Simulation summary

Compound & Case & Functional & Remark & Result \\
\hline
Si(001)-2×1 with adsorbed H on all spectator sites & band of the symmetric Si-H stretch of SiH3 bonded to Si (one mode per cell) at the reacting site after the step SiH3CH3(g) → SiH3* + CH3* (at the two atoms of one dimer (bare Si and bare Si)), 2.4 nm² cell & rev-vdW-DF2 & the product may have lower forms & average length of the stretching bonds 1.498 Å \\
Si$_{3}$N$_{4}$ (amorphous, surface NH$_{2}$: 4.3 nm⁻², surface NH: 4.3 nm⁻²) & band of the symmetric N-H stretch of NH2 bonded to Si (the lower in wavenumber of 2 such; one mode per cell) at the reacting site after the step N-H* + SiMe3(NMe2) → N-SiMe3* + HNMe2, 1.2 nm² cell & rev-vdW-DF2 & one small patch, and a learned potential made the glass; the product may have lower forms & average length of the stretching bonds 1.025 Å \\
amorphous HfO$_{2}$ with a surface OH density of 6.7 nm⁻² & band of the O-H stretch of hydrogen-bonded OH bonded to two Hf (one mode per cell) at the reacting site after the step O-H* + SiMe3(NMe2) → O-SiMe3* + HNMe2, 1.2 nm² cell & PBEsol & one small patch, and a learned potential made the glass; the product may have lower forms & average length of the stretching bonds 1.000 Å \\
bare Ru(0001) & band of the C-O stretch of O bonded to C and Ru (2 modes per cell) at the reacting site after the step W(CO)5* → W(CO)4* + CO* (earlier: W(CO)6 dissociates at its bond to CO), 1.0 nm² cell & rev-vdW-DF2 & the product may have lower forms & average length of the stretching bonds 1.236 Å \\
amorphous SiO$_{2}$ with a surface OH density of 4.1 nm⁻² & band of the N-C stretch of CH3 bonded to N (mixed with the C-C stretch of CH3 bonded to C; the lower in wavenumber of 2 such; one mode per cell) at the reacting site before the step (O)2Hf(NEtMe)2* + H2O → (O)2Hf(NEtMe)(OH)* + HNEtMe (earlier: Hf(NEtMe)4 binds at O-H and loses NEtMe as HNEtMe, then the grafted group loses NEtMe as HNEtMe to another O-H), 1.5 nm² cell & r2SCAN+rVV10 & one small patch, and a learned potential made the glass & average length of the stretching bonds 1.456 Å; longitudinal Cartesian force constant between the bonded atoms 19.5 eV/Å²; contribution of the assigned motion to the band 29 % \\
adsorbate-free Mo(110) & band of the symmetric C-H stretch of CH3 bonded to three Mo (one mode per cell) at the reacting site after the step AlMe2(OiPr) → AlMe(OiPr)* + Me*, 1.1 nm² cell & PBEsol & the product may have lower forms & average length of the stretching bonds 1.137 Å \\
adsorbate-free Rh(111) & band of the Al-C stretch of CH3 bonded to Al (mixed with the rock of CH3 bonded to Al; one mode per cell) at the reacting site before the step Cl* + AlMe2* → AlMe2Cl (earlier: AlMe2Cl monomer dissociates at its bond to Cl), 1.0 nm² cell & r2SCAN+rVV10 & - & average length of the stretching bonds 1.946 Å; longitudinal Cartesian force constant between the bonded atoms 11.9 eV/Å²; contribution of the assigned motion to the band 47 % \\
AlN(10-10), with one NH2 on each top Al and one H on each top N & band of the Al-N stretch of NH2 bonded to Al (mixed with the motion of the slab's own bonds; the lower in wavenumber of 2 such; 5 modes per cell) at the reacting site before the step N-H* + HfCl4 → N-HfCl3* + HCl, 0.9 nm² cell & PBEsol & - & average length of the stretching bonds 1.843 Å \\
adsorbate-free Ir(111) & band of the C-H stretch of CH bonded to two C and Co (5 modes per cell) at the reacting site after the step CoCp(CO)2 → Co(C5H5)(CO)* + CO*, 1.0 nm² cell & rev-vdW-DF2 & the product may have lower forms & average length of the stretching bonds 1.089 Å \\
amorphous InGaZnO$_{4}$ with a surface OH density of 6.9 nm⁻² & band of the O-H stretch of OH bonded to Ga and Mo (one mode per cell) at the reacting site before the step O-MoO2Cl* + H2O → O-MoO2(OH)* + HCl (earlier: MoO2Cl2 binds at O-H and loses Cl as HCl), 1.2 nm² cell & PBEsol & one small patch, and a learned potential made the glass & average length of the stretching bonds 0.972 Å \\
hydroxylated α-Al2O3(0001), with 15.3 bridging OH per nm² & band of the O-H stretch of hydrogen-bonded OH bonded to two Al (the higher in wavenumber of 2 such; one mode per cell) at the reacting site after the step O-SiMe3* + ZnEt2 → O-ZnEt* + SiMe3Et (earlier: SiMe3(NMe2) binds at O-H and loses NMe2 as HNMe2), 1.4 nm² cell & PBEsol & another conformer than in r2SCAN+rVV10; the product may have lower forms & average length of the stretching bonds 0.979 Å \\